{"formula": "CrFe2Pd2", "sg": "I4/mmm, tetragonal", "xc": "PBEsol+SOC", "remark": "doubtful", "largest orbital moment on one atom, in size [μB]": 0.064}
{"formula": "Ni2Al3", "sg": "P63/mmc, hexagonal", "xc": "LDA", "formation energy [eV/atom]": -0.4, "measured": "Ni2Al3 (P-3m1): formation enthalpy -67.5 kcal/mol (298 K)"}
{"formula": "ZrTiS4", "sg": "Imma", "xc": "SevenNet-0 (machine-learned potential)", "highest zone-centre vibration of the computed cell [cm⁻¹]": 324.4}
{"formula": "ScIn2N3", "sg": "Cmc21, orthorhombic", "xc": "r2SCAN", "remark": "without LO-TO splitting", "highest zone-center phonon [cm-1]": 631}
{"formula": "AuReO4", "sg": "I-4, tetragonal", "xc": "r2SCAN", "remark": "doubtful: it relaxed to a cell whose proportions differ from the given one's by over 8%", "electron effective mass [m_e]": 1.36}
{"formula": "NaIn2GaF6", "sg": "Fm-3m, cubic", "xc": "HSE06", "calculated band gap [eV]": 4.1}
{"formula": "RbErTe2", "sg": "R-3m, rhombohedral", "case": "on the lattice of KErTe2", "xc": "HISS", "largest spin moment on one atom [μB]": 3.010}
{"formula": "Mg3N2", "sg": "P63/mmc", "xc": "PBEsol", "lowest optical phonon at the zone centre (negative if imaginary) [cm⁻¹]": 138.0, "mean lattice thermal conductivity at 300 K [W/(m K)]": 10.34, "lattice thermal conductivity across the c axis at 300 K [W/(m K)]": 8.973, "lattice thermal conductivity along the c axis at 300 K [W/(m K)]": 13.07, "mean lattice thermal conductivity at 300 K with a single isotope of each element [W/(m K)]": 10.53}